According to DFT-HSE06, H1 In1 O3 Se1 in P-1, #2 has a calculated min. direct gap of 3.717 eV.
According to rev-vdW-DF2, ZnSnSCl2 in Cmcm (-1.6% uniaxial strain along [001]) has a calculated min. direct gap of 2.367 eV.
At the DFT-HSE06 level, B1 Cu1 S1 Se1 in Cc, #9 (under 8 GPa) shows a calculated min. direct gap of 2.186 eV and an orientationally averaged effective hole mass (harmonic average) of 0.362 mₑ.
At the B3LYP+SOC level, Sb2 Se2 Te1 in R-3m, #166 ([0001] axis strained uniaxially by +1%) shows a calculated min. direct gap of 1.053 eV.
According to evGW0@r2SCAN, SnH2F2 in C2/c has a calculated min. direct gap of 8.830 eV.
According to DD-RSH-CAM, AlGa4NP4 in P1 (-2.4% biaxial strain in the (001) plane) has a calculated min. direct gap of 2.420 eV.
According to ωB97X, TiSnPtS6 (titanium tin platinum sulfide) in P3m1, #156 (+0.8% (0001) biaxial strain) has a calculated min. direct gap of 5.377 eV.
At the DFT-r2SCAN level, Mg2CdZnO4 in Pm (+1.6% uniaxial strain along [100]) shows a calculated min. direct gap of 1.923 eV.
According to HSEsol, chalcopyrite AgGaS2 in I-42d (+3% uniaxial strain along [100], other dimensions held) has a calculated min. direct gap of 2.061 eV. Measurements on unstrained AgGaS2 (chalcopyrite, I-42d) find a band gap of 2.7 eV (298 K).
At the GW (G₀W₀@PBE) level, Mo4SeTe7 in Pm shows a calculated min. direct gap of 1.111 eV.
At the DFT-HSE06 level, In2 O8 P1 Ta1 in Cmmm, #65 (under 6 GPa) shows a calculated min. direct gap of 3.168 eV.
At the DFT-HSE06 level, BeZnHgSe3 (beryllium zinc mercury selenide) in Cm, #8 shows a calculated min. direct gap of 1.807 eV.